First-principles data

At the HISS level, a single O vacancy near where noncrystalline Al2O3 meets the (001) face of SnO (2.7 Å into the amorphous Al2O3 from interface 1, total charge 0, reaction: the O vacancy + H2 → 2 H on its cations) (remark: one path at one site in one model; the products have a lower arrangement; not checked against measurements) shows an energy change from the isolated neutral site and gaseous H2 to the final state of -1.21 eV.